DFT results

MACE-MPA-0 (machine-learned potential) gives the (1 0 0) surface of Zn2CdMgO4 (I-4m2) (11.1 Å thick film) an E_surf of 0.47 J m⁻².
DFT-PBEsol gives NbVMo8Si6 (C2) an electronic density of states near the Fermi level (within about 0.4 eV) of 0.628 states/eV per atom.
OFR2 predicts that the neutral Ni vacancy (site 2 of 3) in ZnNi4Ca2P3 (P-4m2) (30-atom simulation cell) has an electronic density of states near the Fermi level (within about 0.4 eV) of 0.515 states/eV per atom.
DFT-PBEsol gives Ru6YP4 (P-6m2) an electronic density of states near the Fermi level (within about 0.4 eV) of 0.468 states/eV per atom.
DFT-PBEsol predicts that the (1 0 1) surface of Al2BaGe2 (I4/mmm) (8.1 Å thick film) has a work function φ of 3.95 eV.
DFT (r2SCAN) gives ordered CdSe0.4Te0.6 (Cm) a cell parameter a of 7.813 Å, a lattice parameter b of 22.60 Å and a lattice parameter c of 4.521 Å.
r2SCAN-L predicts that PdMoV2 (P4/nmm) (remark: doubtful: the average over energy may be far from the value at the Fermi level itself, and can even change the other way) has an electronic density of states near the Fermi level (within about 0.4 eV) of 0.856 states/eV per atom.
hybrid DFT (HSE06) predicts that substitutional Zr on the Y site in ZnCuRhY3Mg3 (P3) (on 1 of 9 sublattice sites) has an electronic density of states near the Fermi level (within about 0.4 eV) of 0.648 states/eV per atom.
hybrid DFT (HSE06) gives substitutional Cl on the Se site in a sheet of SnSe2 (on 1 of 24 sublattice sites) (remark: doubtful: it includes the strain energy of another functional's geometry) an energy of substitution of -0.42 eV.
hybrid DFT (HSE06) gives the (11-20) surface of RbGaPH (P3m1) (5.9 Å film) a distance between the top and bottom atomic planes of the slab of 5.755 Å and a minimum distance between any two atoms of 1.606 Å.
DFT-PBEsol predicts that the (100) surface of SrAc2S2H4 (I4/mmm) (8.3 Å film) has an E_surf of 0.90 J m⁻².
PBEsol+SOC predicts that MnAu2Ag (I-4m2) has a total magnetic moment per atom of 1.07 μ_B/atom.
hybrid DFT (HSE06) predicts that substitutional Y on the Ba site (10-fold site) in AlBa3O5 (I4/mcm) (on 1 of 24 sublattice sites) has an electronic density of states near the Fermi level (within about 0.4 eV) of 0.557 states/eV per atom.
HSEsol predicts that the (1 1 0) surface of AuNaC2 (P4/mmm) (7.9 Å thick film) has a calculated direct gap Eg,dir of 2.440 eV.
DFT (r2SCAN) predicts that VW3S7Se (Pm) has an electronic density of states near the Fermi level (within about 0.4 eV) of 0.272 states/eV per atom.
DFT-PBEsol gives SnInRh2 (I4/mmm) a volume of 16.5 Å³/atom.
PET-OMat-S (machine-learned potential) predicts that PtIr2Fe (I-4m2) (remark: without LO-TO splitting) has a highest optical phonon frequency at Γ of 206 cm^-1.
hybrid DFT (HSE06) predicts that InPd2Zr3 (P4/mmm) has a calculated VBM–CBM gap of 0.00 eV.
DFT (r2SCAN) predicts that neutral antisite Ga on the Sb sublattice in AlGa3P3Sb (Pmm2) (32-atom simulation cell) has a mean outward displacement of first-shell atoms from the defect site of -0.115 Å and a largest displacement magnitude among host-lattice atoms of 0.209 Å.
hybrid DFT (HSE06) predicts that substitutional Si on the Ga site (10-fold site) in Al8Ga3La3 (Immm) (on 1 of 9 sublattice sites) has an electronic density of states near the Fermi level (within about 0.4 eV) of 0.297 states/eV per atom.
DFT (r2SCAN) predicts that the (100) surface of MnPtCu2 (I4/mmm) (3.7 Å film) has a calculated VBM–CBM gap of 0.00 eV.
hybrid DFT (HSE06) predicts that neutral interstitial Si in ordered Sn0.1Si0.9 (I-4) (30-atom supercell, Sn-rich conditions) (remark: doubtful: it includes the strain energy of another functional's geometry) has an energy of formation of 4.36 eV.
DFT (r2SCAN) gives substitutional As on the S site in ZnCu2SiS2Te2 (C2) (on 1 of 8 sublattice sites) a cell parameter a of 12.51 Å, a lattice parameter b of 5.596 Å, a lattice parameter c of 5.582 Å, an average bond length at the dopant site (4 nearest neighbors) of 2.350 Å and a change in average atomic volume of 0.848 %.
MACE-MPA-0 (machine-learned potential) predicts that Ag2KRbTe2 (P-3m1) has a bulk modulus K of 21 GPa.
PET-MAD-S 1.6+D3(BJ) (machine-learned potential) gives Hg2InSe (C2/m) a bulk modulus K of 22 GPa.
hybrid DFT (HSE06) predicts that the (0 0 1) surface of PdRu6Nb5 (Immm) (12.7 Å thick film) has a work function φ of 4.62 eV.
DD-r2SCANH gives SnCr2MnO6 (R3) a calculated largest eigenvalue gap in the neighborhood of the Fermi level of 3.086 eV, a calculated occupied-unoccupied gap of 3.086 eV and a maximum local spin moment of 4.335 μB.
optB86b-vdW+SOC gives the (1 1 0) surface of Al5PtCo4 (P4/mmm) (4.0 Å thick film) a calculated VBM–CBM gap of 0.00 eV.
DFT-PBEsol gives substitutional Ag on the Au site (next to 6 Al and 3 Sc) in AlAuSc (P-62c) (on 1 of 12 sublattice sites) (remark: doubtful: the k-mesh, or the interpolation on it, may be too coarse) a cell parameter a of 7.274 Å, a lattice parameter c of 7.077 Å, an average bond length at the dopant site (9 nearest neighbors) of 2.733 Å and a change in average atomic volume of -0.536 %.
PET-OMat-S (machine-learned potential) gives PdAu2Sn2 (C2/c) (remark: without LO-TO splitting) a highest optical phonon frequency at Γ of 145 cm^-1.
r2SCAN+D4 predicts that the (0 0 1) surface of Al (P4132) (8.7 Å thick film) has a work function φ of 4.14 eV. In the lab, Al (fcc, Fm-3m) shows a work function of 4.41 eV ((001) face).
DFT-PBEsol gives the neutral Rh vacancy in a sheet of RhTeCl (relative to the pure elements, supercell of 36 atoms) an energy of formation of 1.65 eV.